Calculated properties

the gas-phase dissociation InMe(O2CH)⁺ → In(O2CH) + CH3⁺ by ωB97M-V//ωB97X-D3(BJ) (remark: not checked against measurements) → dissociation energy at 0 K 3.75 eV
gas-phase dissociation GaMe(SMe)⁻ → GaMe + SMe⁻ by ωB97M-V//ωB97X-D3(BJ) (remark: not checked against measurements) → dissociation energy at 0 K 1.58 eV
the gas-phase dissociation AsH2(tBu)⁺ → AsH(tBu)⁺ (rearranged) + H by ωB97M-V//ωB97X-D3(BJ) (remark: not checked against measurements) → dissociation energy at 0 K 2.23 eV
the gas-phase dissociation BCl2(PH3)⁻ → BCl(PH3) + Cl⁻ by ωB97M-V//ωB97X-D3(BJ) (remark: not checked against measurements; a ground state's spin is unsure; a ligand is only loosely held, with no true bond) → dissociation energy at 0 K 1.59 eV
the gas-phase dissociation HfCl3(StBu)⁻ → HfCl2(StBu)⁻ + Cl by ωB97M-V//ωB97X-D3(BJ) (remark: not checked against measurements; a ground state's spin is unsure; spin-contaminated) → dissociation energy at 0 K 5.31 eV
gas-phase dissociation MoCl(NCMe)2⁺ → Mo(NCMe)2 + Cl⁺, NCMe: acetonitrile by ωB97M-V//ωB97X-D3(BJ) (remark: not checked against measurements) → dissociation energy at 0 K 12.43 eV
gas-phase dissociation SiF2(OiPr)⁻ → SiF(OiPr)⁻ + F by ωB97M-V//ωB97X-D3(BJ) (remark: not checked against measurements) → dissociation energy at 0 K 6.59 eV
SiF2I + Br⁺ dissociation channel of isolated SiF2BrI⁺ by ωB97M-V//ωB97X-D3(BJ) (remark: not checked against measurements) → dissociation energy at 0 K 5.58 eV
the gas-phase dissociation GaH(NH2)2⁻ → GaH(NH2)⁻ + NH2 by ωB97M-V//ωB97X-D3(BJ) (remark: not checked against measurements; the ion is at best metastable) → dissociation energy at 0 K 2.30 eV
Mn(OH)2 + O⁺ dissociation channel of isolated MnO(OH)2⁺ by ωB97M-V//ωB97X-D3(BJ) (remark: not checked against measurements; the double hybrid and the other functionals disagree; a ground state's spin is unsure; spin-contaminated) → dissociation energy at 0 K 6.67 eV
gas-phase dissociation CuCp(NCMe)⁻ (rearranged) → CuCp⁻ + MeCN, NCMe: acetonitrile by ωB97M-V//ωB97X-D3(BJ) (remark: not checked against measurements; a structure keeps a stray imaginary mode) → dissociation energy at 0 K 0.70 eV
gas-phase reaction InHI⁻ → InI + H⁻ by ωB97M-V//ωB97X-D3(BJ) (remark: not checked against measurements) → dissociation energy at 0 K 2.48 eV
the gas-phase dissociation GeClBr⁻ → GeCl⁻ + Br by ωB97M-V//ωB97X-D3(BJ) (remark: not checked against measurements) → dissociation energy at 0 K 3.68 eV
unimolecular decomposition of the free BiF cation to F + Bi⁺ by ωB97M-V//ωB97X-D3(BJ) (remark: not checked against measurements; an atom's spin-orbit lowering may be too small) → dissociation energy at 0 K 2.83 eV
gas-phase fragmentation [Mo(CO)3]⁺ → [Mo(CO)2]⁺ + CO by ωB97M-V//ωB97X-D3(BJ) (remark: not checked against measurements; unsure, as CCSD(T) disagrees) → dissociation energy at 0 K 1.27 eV
gas-phase reaction AlH2(PH3)⁻ → AlH(PH3) + H⁻ by ωB97M-V//ωB97X-D3(BJ) (remark: not checked against measurements) → dissociation energy at 0 K 2.36 eV
gas-phase dissociation SnCl3(dmae)⁻ → SnCl3⁻ + dmae, dmae: 2-dimethylaminoethoxo by ωB97M-V//ωB97X-D3(BJ) (remark: not checked against measurements) → dissociation energy at 0 K 1.42 eV
anion dissociation (GaOF⁻ → GaO⁻ + F, gas phase) by ωB97M-V//ωB97X-D3(BJ) (remark: not checked against measurements) → dissociation energy at 0 K 3.82 eV
gas-phase reaction ZrI4⁻ → ZrI3 + I⁻ by ωB97M-V//ωB97X-D3(BJ) (remark: not checked against measurements) → dissociation energy at 0 K 2.59 eV
the gas-phase dissociation InCl2(NH3)⁺ → InCl(NH3)⁺ + Cl by ωB97M-V//ωB97X-D3(BJ) (remark: not checked against measurements) → dissociation energy at 0 K 3.50 eV
the gas-phase dissociation NiCl2(OH2)⁺ → NiCl(OH2)⁺ + Cl by ωB97M-V//ωB97X-D3(BJ) (remark: not checked against measurements; spin-contaminated) → dissociation energy at 0 K 1.25 eV
gas-phase reaction Sc(SH)2⁻ → Sc(SH) + SH⁻ by ωB97M-V//ωB97X-D3(BJ) (remark: not checked against measurements; a ground state's spin is unsure; spin-contaminated) → dissociation energy at 0 K 2.93 eV
the gas-phase dissociation Sn(OH)(OiPr)⁻ → Sn(OiPr)⁻ + OH by ωB97M-V//ωB97X-D3(BJ) (remark: not checked against measurements) → dissociation energy at 0 K 3.78 eV
gas-phase dissociation dmamp⁺ (rearranged) → CH2NMe2 + Me2CO⁺, parent molecule: 1-dimethylamino-2-methyl-2-propoxyl radical by ωB97M-V//ωB97X-D3(BJ) (remark: not checked against measurements) → dissociation energy at 0 K 4.60 eV